DFT results

With r2SCAN on r2SCAN+rVV10 geometries, we obtain for a vacant O site at the 180° domain wall lying in the (100) plane of the polar o-phase (Pca2₁) of Hf₀.₅Zr₀.₅O₂ (unchanged tetragonal pattern, no offset of the polar layers, alternating (001) cation layers, defect of charge 0 at (0.25, 0.75, 0.25) in the nonpolar parent's unit cell, 3-coordinated O site, one defect per 51 Å² of domain wall) (remark: not checked against measurements; the wall slides freely from some places; the fixed cell favours places midway through a step) a binding energy to the wall (positive if they attract) of 0.133 eV. With PBEsol on r2SCAN+rVV10 geometries, we obtain for a proton bound to O at the head-to-tail 90° domain wall on (101) in tetragonal PbTiO3 (charge +1, defect at (0.5, 0.5, 0) of the non-polar parent's cell, one defect per 89 Å² of wall) (remark: not checked against measurements; the periodic cell distorts the wall's potential step; uncorrected for its images' field, which can attract the wall) a binding energy to the wall (positive if they attract) of 0.130 eV and a size of its energy difference between the two domains of 0.014 eV. Calculations on Si in place of Hf at the 180° domain wall on (100) in polar orthorhombic (Pca21) HfO2 (with the tetragonal pattern kept and the polar layers in register, charge 0, defect at (0.5, 0, 0.5) of the non-polar parent's cell, one defect per 51 Å² of wall) with HSE06 on r2SCAN+rVV10 geometries (remark: not checked against measurements; the wall slides freely from some places; the fixed cell favours places midway through a step) yield a binding energy to the wall (positive if they attract) of 1.208 eV. With r2SCAN on r2SCAN+rVV10 geometries, we obtain for Zr-for-Hf substitution at the (100)-plane 180° ferroelectric domain wall in o-phase (Pca2_1) HfO₂ (tetragonal order parameter of equal sign on both sides, polar layers in registry, charge q = 0, defect at (0.5, 0, 0.5) referred to the nonpolar parent cell, 51 Å² of wall per defect) (remark: not checked against measurements; the fixed cell favours places midway through a step) a binding energy to the wall (positive if they attract) of 0.004 eV. Calculations on Al-for-Zr substitution at the (010)-plane 180° ferroelectric domain wall in o-phase (Pca2_1) ZrO₂ (Pbca-like wall, tetragonal mode reversed, polar layers in registry, charge state -1, defect at (0, 0, 0) in the nonpolar parent cell, one defect per 54 Å² of wall) with HSE06 on r2SCAN+rVV10 geometries (remark: not checked against measurements; uncorrected for its images' field, which can attract the wall) yield a binding energy to the wall (positive if they attract) of 0.001 eV and a size of its energy difference between the two domains of 0.037 eV. With HSE06 on r2SCAN+rVV10 geometries, we obtain for an Y_Zr + V_O complex at the (010)-plane 180° domain wall in Pca2₁ orthorhombic ZrO₂ (wall: tetragonal pattern retained and polar layers in register, charge: +1, defect positions: (0, 0, 0) and (-0.25, -0.25, 0.25) in nonpolar parent cell, site: O (CN 3), wall area per complex: 54 Å²) (remark: not checked against measurements; the wall slides freely from some places; uncorrected for its images' field, which can attract the wall) a binding energy to the wall (positive if they attract) of 0.971 eV. Calculations on an Al_Hf + V_O complex at the (100)-plane 180° domain wall in Pca2₁ orthorhombic Hf₀.₅Zr₀.₅O₂ (cation-ordered with planes alternating along c, tetragonal motif reversed, polar layers in registry, wall area per complex 51 Å², charge state +1, constituents at (0, 0, 0) and (0.25, -0.25, 0.25) in the nonpolar reference structure, 3-fold site on the O sublattice) with LDA on r2SCAN+rVV10 geometries (remark: not checked against measurements; the defect changes its form as the wall passes; a layer can be half reversed, so the wall's places are only nominal; the wall doesn't stay at some places; the wall slides freely from some places; uncorrected for its images' field, which can attract the wall) yield a binding energy to the wall (positive if they attract) of 0.929 eV. Calculations on an O vacancy at the 180° domain wall on (101̄0) in wurtzite ZnO (zigzag inversion domain boundary (IDB*), charge state q = +2, one defect per 201 Å² of wall) with r2SCAN+rVV10 (remark: not checked against measurements; uncorrected for its images' field, which can attract the wall) yield a binding energy to the wall (positive if they attract) of 0.290 eV and a size of its energy difference between the two domains of 0.001 eV.